Computed values

1. Ga₃ZnHf₃ in C2/m, No. 12: r2SCAN Hf 5d PDOS at EF (states/eV/Hf atom) 0.73, Zn 3d PDOS at EF (states/eV/Zn atom) 0.018, Ga 4s PDOS at EF (states/eV/Ga atom) 0.009, Ga 4p PDOS at EF (states/eV/Ga atom) 0.13